1. PbS2 [Fd-3m, cubic]: r2SCAN formation energy -0.07 eV/atom
2. Ruddlesden-Popper Sr2MnO4: r2SCAN+U formation energy -2.74 eV/atom
3. Ho2Rh12As7 [P-3, trigonal]: r2SCAN formation energy -0.76 eV/atom
4. 15R-ZnS: r2SCAN+rVV10 formation energy -0.97 eV/atom [measured: ZnS (phase not stated): formation enthalpy = -202.9 kJ/mol (298.16 K)]
5. BaLu2Te4 [Pnma, orthorhombic]: r2SCAN formation energy -1.75 eV/atom
6. NaErP2S6 [P-1, triclinic]: r2SCAN formation energy -1.08 eV/atom
7. TmMoO4Cl [C2/m, monoclinic]: r2SCAN formation energy -2.76 eV/atom
8. Zr2Pd3Cd [P4/mmm, tetragonal]: r2SCAN formation energy -0.59 eV/atom
9. CsSbS2 [P21/c, monoclinic]: r2SCAN formation energy -0.88 eV/atom
10. NaSi [C2/c, monoclinic]: r2SCAN formation energy -0.07 eV/atom
11. La4Ga2Sn5 [P2/m, monoclinic]: r2SCAN+rVV10 formation energy -0.84 eV/atom
12. Sc2Zn [Pnma, orthorhombic]: r2SCAN formation energy -0.29 eV/atom
13. WSi [Cmcm]: r2SCAN formation energy -0.04 eV/atom
14. laitakarite (Bi4Se3) [R-3m, rhombohedral]: r2SCAN+rVV10 formation energy -0.31 eV/atom
15. Ti3Pt2Zn [P-3m1, trigonal]: r2SCAN formation energy -0.78 eV/atom
16. Ca2AuZn2P3 [P63/mmc, hexagonal]: r2SCAN formation energy -0.89 eV/atom